{"formula": "Ga-Zn-O in the amorphous phase (Ga:Zn at. ratio 2:1)", "case": "O atom (bonded to 3 Ga at 1.86 to 2.21 Å), sample 4, generated by quenching, no defect introduced", "xc": "HSE06 on r²SCAN geometries", "remark": "such values missed their lab check; a learned potential made the glass", "¹⁷O quadrupole coupling constant (C_Q) [MHz]": 6.79}
{"formula": "fluorinated monoclinic ZrO2(001), with 7.5 bridging F per nm², after replacing 3.7 O per nm² by 2 F each", "case": "reaction O(surface) + F2(g) → 2 F(surface) + 1/2 O2(g), 1.07 nm² cell", "xc": "RPBE//r²SCAN+rVV10", "remark": "not checked against measurements", "coverage-averaged reaction energy, 0 → this coverage [eV]": -4.22}
{"formula": "monoclinic hafnium oxide", "case": "defect pair of a Ba substitutional on Hf and a Ta substitutional on Hf, net spin moment: 1 μB for charge -2, 2 μB for charge -3", "xc": "HISS", "remark": "the spin is unsure; the pair isn't bound at some charges; such values missed their lab check", "E_abs for electron photoemission to the conduction band from q = -3 (vertical) [eV]": 1.15}
{"formula": "α-quartz SiO2(0001) slab at a geminal hydroxyl coverage of 9.7 OH/nm²", "case": "etch step (*O)2SiF(OH) + HF(g) + H2O(g) → (*O)2SiF2 + H2O(g) + H2O(g) (HF replacing OH, with H2O as the proton's relay), 1.44 nm² supercell", "xc": "HSE06-D3(BJ)//r²SCAN+rVV10 with a CCSD(T) cluster correction", "remark": "not checked against measurements", "total adsorption energy of the two co-adsorbed reactants (negative for exothermic adsorption) [eV]": -0.90, "E_rxn (non-interacting products minus non-interacting reactants) [eV]": 0.09, "reaction energy before product desorption (relative to isolated reactants) [eV]": -0.95, "energy to remove the two co-adsorbed product molecules to the gas phase [eV]": 1.04}